First-principles data

When Hf-La-O-N glass (cation ratio Hf:La = 93:7, N/(N+O) = 0.35) is calculated with r2SCAN+rVV10 (remark: a learned potential made the glass; this method failed its lab check; its conductivities tend to be low), the Allen–Feldman (AF) thermal conductivity at T = 300 K is 0.814 W/mK and the thermal diffusivity κ/(ρc) at 300 K is 0.333 mm²/s.
When Ge–Si–Se glass (36 at.% Ge, 14 at.% Si and 50 at.% Se) is calculated with r2SCAN+rVV10 (remark: a learned potential made the glass; this method failed its lab check; its conductivities tend to be low), the Allen–Feldman (AF) thermal conductivity at T = 300 K is 0.187 W/mK and the thermal diffusivity κ/(ρc) at 300 K is 0.131 mm²/s.
When AlTaHfLaOx glass (Al:Ta:Hf:La = 81:7:6:6) is calculated with r2SCAN+rVV10 (remark: a learned potential made the glass; this method failed its lab check; its conductivities tend to be low), the Allen–Feldman (AF) thermal conductivity at T = 300 K is 1.14 W/mK and the thermal diffusivity κ/(ρc) at 300 K is 0.467 mm²/s.
When Hf-Sc-Al-O-N glass (cation ratio Hf:Sc:Al = 67:28:5, N/(N+O) = 0.5) is calculated with r2SCAN+rVV10 (remark: a learned potential made the glass; this method failed its lab check; its conductivities tend to be low), the Allen–Feldman (AF) thermal conductivity at T = 300 K is 0.795 W/mK and the thermal diffusivity κ/(ρc) at 300 K is 0.329 mm²/s.
We ran r2SCAN+rVV10 on Ge–Si–Sb–Te glass (28 at.% Ge, 6 at.% Si, 7 at.% Sb and 59 at.% Te) (remark: a learned potential made the glass; this method failed its lab check; its conductivities tend to be low) and found that its Allen–Feldman (AF) thermal conductivity at T = 300 K is 0.142 W/mK and its thermal diffusivity κ/(ρc) at 300 K is 0.117 mm²/s.
When amorphous Si56Al23Mg21 oxide is calculated with r2SCAN+rVV10 (remark: a learned potential made the glass; this method failed its lab check; its conductivities tend to be low), the Allen–Feldman (AF) thermal conductivity at T = 300 K is 0.997 W/mK and the thermal diffusivity κ/(ρc) at 300 K is 0.498 mm²/s.
When Ge–Te–Se glass (17 at.% Ge, 35 at.% Te and 48 at.% Se) is calculated with r2SCAN+rVV10 (remark: a learned potential made the glass; this method failed its lab check; its conductivities tend to be low), the Allen–Feldman (AF) thermal conductivity at T = 300 K is 0.128 W/mK and the thermal diffusivity κ/(ρc) at 300 K is 0.106 mm²/s.
We ran r2SCAN+rVV10 on Zn₀.₃₆Mg₀.₂₇Sn₀.₂₂In₀.₁₅Ox glass (remark: a learned potential made the glass; this method failed its lab check; its conductivities tend to be low) and found that its Allen–Feldman (AF) thermal conductivity at T = 300 K is 0.824 W/mK and its thermal diffusivity κ/(ρc) at 300 K is 0.313 mm²/s.
We ran r2SCAN+rVV10 on Zr-Hf-O-N glass (cation ratio Zr:Hf = 62:38, N/(N+O) = 0.38) (remark: a learned potential made the glass; this method failed its lab check; its conductivities tend to be low) and found that its Allen–Feldman (AF) thermal conductivity at T = 300 K is 0.902 W/mK and its thermal diffusivity κ/(ρc) at 300 K is 0.371 mm²/s.
We ran r2SCAN+rVV10 on amorphous Zr57Mg29La14 oxynitride with 50% N (remark: a learned potential made the glass; this method failed its lab check; its conductivities tend to be low) and found that its Allen–Feldman (AF) thermal conductivity at T = 300 K is 0.900 W/mK and its thermal diffusivity κ/(ρc) at 300 K is 0.391 mm²/s.
We ran r2SCAN+rVV10 on silicon-nitrogen glass (51.2 at.% Si and 48.8 at.% N, 3.1 g/cc) (remark: a learned potential made the glass; this method failed its lab check; its conductivities tend to be low) and found that its Allen–Feldman (AF) thermal conductivity at T = 300 K is 1.29 W/mK and its thermal diffusivity κ/(ρc) at 300 K is 0.603 mm²/s.
We ran r2SCAN+rVV10 on ZrBaTiOx glass (Zr:Ba:Ti = 76:17:7) (remark: a learned potential made the glass; this method failed its lab check; its conductivities tend to be low) and found that its Allen–Feldman (AF) thermal conductivity at T = 300 K is 0.845 W/mK and its thermal diffusivity κ/(ρc) at 300 K is 0.361 mm²/s.
We ran r2SCAN+rVV10 on amorphous Al79B21 oxide (remark: a learned potential made the glass; this method failed its lab check; its conductivities tend to be low) and found that its Allen–Feldman (AF) thermal conductivity at T = 300 K is 1.31 W/mK and its thermal diffusivity κ/(ρc) at 300 K is 0.547 mm²/s.
We ran r2SCAN+rVV10 on amorphous Zn51Sn49 oxide (remark: a learned potential made the glass; this method failed its lab check; its conductivities tend to be low) and found that its Allen–Feldman (AF) thermal conductivity at T = 300 K is 0.824 W/mK and its thermal diffusivity κ/(ρc) at 300 K is 0.318 mm²/s.
When Ge–As–Se glass (6 at.% Ge, 19 at.% As and 75 at.% Se) is calculated with r2SCAN+rVV10 (remark: a learned potential made the glass; this method failed its lab check; its conductivities tend to be low), the Allen–Feldman (AF) thermal conductivity at T = 300 K is 0.143 W/mK and the thermal diffusivity κ/(ρc) at 300 K is 0.109 mm²/s.
When Al-Hf-O-N glass (cation ratio Al:Hf = 70:30, N/(N+O) = 0.32) is calculated with r2SCAN+rVV10 (remark: a learned potential made the glass; this method failed its lab check; its conductivities tend to be low), the Allen–Feldman (AF) thermal conductivity at T = 300 K is 0.974 W/mK and the thermal diffusivity κ/(ρc) at 300 K is 0.397 mm²/s.
We ran r2SCAN+rVV10 on Al₀.₅₈Si₀.₂₂Sr₀.₂Ox glass (remark: a learned potential made the glass; this method failed its lab check; its conductivities tend to be low) and found that its Allen–Feldman (AF) thermal conductivity at T = 300 K is 0.880 W/mK and its thermal diffusivity κ/(ρc) at 300 K is 0.433 mm²/s.
When amorphous Hf59Nb23Al18 oxide is calculated with r2SCAN+rVV10 (remark: a learned potential made the glass; this method failed its lab check; its conductivities tend to be low), the Allen–Feldman (AF) thermal conductivity at T = 300 K is 0.853 W/mK and the thermal diffusivity κ/(ρc) at 300 K is 0.337 mm²/s.
When amorphous Zr47Al29Ta24 oxide is calculated with r2SCAN+rVV10 (remark: a learned potential made the glass; this method failed its lab check; its conductivities tend to be low), the Allen–Feldman (AF) thermal conductivity at T = 300 K is 0.924 W/mK and the thermal diffusivity κ/(ρc) at 300 K is 0.378 mm²/s.
We ran r2SCAN+rVV10 on As–S glass (45 at.% As and 55 at.% S) (remark: a learned potential made the glass; this method failed its lab check; its conductivities tend to be low) and found that its Allen–Feldman (AF) thermal conductivity at T = 300 K is 0.182 W/mK and its thermal diffusivity κ/(ρc) at 300 K is 0.128 mm²/s.
We ran r2SCAN+rVV10 on Si–Sb–Te–Se glass (13 at.% Si, 20 at.% Sb, 35 at.% Te and 32 at.% Se) (remark: a learned potential made the glass; this method failed its lab check; its conductivities tend to be low) and found that its Allen–Feldman (AF) thermal conductivity at T = 300 K is 0.132 W/mK and its thermal diffusivity κ/(ρc) at 300 K is 0.113 mm²/s.
We ran r2SCAN+rVV10 on Ge–As–Te glass (35 at.% Ge, 33 at.% As and 32 at.% Te) (remark: a learned potential made the glass; this method failed its lab check; its conductivities tend to be low) and found that its Allen–Feldman (AF) thermal conductivity at T = 300 K is 0.167 W/mK and its thermal diffusivity κ/(ρc) at 300 K is 0.120 mm²/s.
When Si-La-O-N glass (cation ratio Si:La = 63:37, N/(N+O) = 0.6) is calculated with r2SCAN+rVV10 (remark: a learned potential made the glass; this method failed its lab check; its conductivities tend to be low), the Allen–Feldman (AF) thermal conductivity at T = 300 K is 0.731 W/mK and the thermal diffusivity κ/(ρc) at 300 K is 0.368 mm²/s.
When silicon-nitrogen glass (63 at.% Si and 37 at.% N, 2.482 g/cc) is calculated with r2SCAN+rVV10 (remark: a learned potential made the glass; this method failed its lab check; its conductivities tend to be low), the Allen–Feldman (AF) thermal conductivity at T = 300 K is 0.892 W/mK and the thermal diffusivity κ/(ρc) at 300 K is 0.502 mm²/s.